Calculated properties

| compound | space group | case | functional | remark | ionisation energy [eV] |
|---|---|---|---|---|---|
| ordered GaTe0.5S0.5 | - | S_{Te}^{×} in a sheet, 32-atom cell | DFT (r2SCAN) | doubtful | 5.8 |
| AcTlSe2(11-20) slab | R-3m | 9.0 Å film | hybrid DFT (HSE06) | - | 4.7 |
| InAt3 | C2/m | 2D sheet, 2 layers | r2SCAN+SOC | - | 5.1 |
| CdHgZn3Se5 | Imm2 | (100) surface, 8.2 Å film | DFT (LDA) | - | 5.6 |
| ordered In0.4Al0.6Sb(100) slab | I-4m2 | 8.9 Å film | DFT (LDA) | - | 4.9 |
| ordered Ga0.2Al0.8N(100) slab | I-4 | 7.0 Å film | rSCAN | - | 6.0 |
| TiSnS3Se | Cm | sheet, 2 layers | HSE06+D3(BJ) | doubtful | 6.7 |
| tripotassium orthovanadate (K3VO4) | I-42m | (100) face, 5.6 Å film | DFT-PBEsol | - | 3.7 |
| cesium tetrafluoroarsenite (CsAsF4) | C2 | (100) face, 7.6 Å film | HSEsol+SOC | - | 7.8 |
| RbNaO(100) slab | P4/nmm | 4.0 Å film | hybrid DFT (HSE06) | - | 2.5 |
| RuSe2 | C2/m | sheet, 2 layers | rev-vdW-DF2 | - | 5.0 |
| NaSO4 | P-1 | (001) surface, 11.5 Å film | DFT (LDA) | - | 7.2 |
| Ca5ZnO6 | C2/m | (010) surface, 5.0 Å film | r2SCAN+D3(BJ) | - | 3.0 |
| InCrS3 | Cmc21 | 2D sheet, 2 layers | rVV10 | - | 6.1 |
| Mo2S2SeTe | - | 2D sheet | rev-vdW-DF2 | doubtful | 5.3 |
| double perovskite Sr2ScNbO6(010) slab | P21/c | 5.7 Å film | DFT (r2SCAN) | - | 5.1 |